First-principles data

When Sc2NiAl(110) surface (P4/mmm, no. 123) (4.5 Å film) is calculated with PBEsol, the surface energy γ is 1.48 J/m². When Sc3Pd2Cu (P4/mmm) is calculated with PBEsol, the heat of formation is -0.69 eV/atom. We ran PBEsol+DMFT on YSc2Ni3 (P4/mmm, no. 123) and found that its largest persistent d-electron local moment in the paramagnet is 0.063 μB, its largest instantaneous d-shell magnetic moment is 1.007 μB and its effective mass enhancement is 1.161. When Nb3Te2 (I4/mmm) is calculated with r2SCAN+D3(BJ), the lattice constant a is 3.490 Å, the unit-cell edge length c is 18.23 Å, the crystal density is 7.988 g/cm^3, the ⟨d_NN⟩ is 2.877 Å and the average interlayer spacing is 9.115 Å. When Zr6VTe2 (P-62m) is calculated with HSE12, the DOS near E_F (about ±0.4 eV) is 0.487 states/eV per atom. We ran MACE-MPA-0 (machine-learned potential) on RbK5AsBi (P-6m2, no. 187) and found that its G_VRH is 4.86 GPa, its isotropic Young's modulus in the Voigt–Reuss–Hill (VRH) scheme is 12.79 GPa, its c11 is 19.34 GPa, its c12 is 12.68 GPa, its c13 is 4.02 GPa and its c33 is 23.94 GPa. We ran MACE-MPA-0+D3(BJ) (machine-learned potential) on a two-dimensional (2D) nanosheet of InGeS3 (C2/m, no. 12) (2 layers) and found that its cleaving energy is 0.39 J/m². We ran PBEsol on CdZnO2(100) surface (Pna21, no. 33) (11.8 Å film) and found that its surface energy γ is 0.86 J/m². We ran r2SCAN on W5Cr3N8 (P3m1, no. 156) and found that its lattice constant a is 2.976 Å and its unit-cell edge length c is 23.54 Å. When IrPdGe2 (Pmn21) is calculated with HSE06, the DOS near E_F (about ±0.4 eV) is 0.138 states/eV per atom. We ran r2SCAN on a neutral La vacancy (V_{La}) (site 1 of 3) in La5Si2Sb (Fmmm, no. 69) (32-atom cell) (remark: doubtful: the cells may differ in a second way, such as a distortion that only some of them made, so their differences needn't come from the stated change) and found that its DOS near E_F (about ±0.4 eV) is 1.084 states/eV per atom. When ZrTi2VN4 (R-3m, no. 166) is calculated with PBEsol, the atomic volume is 9.7 Å^3/atom.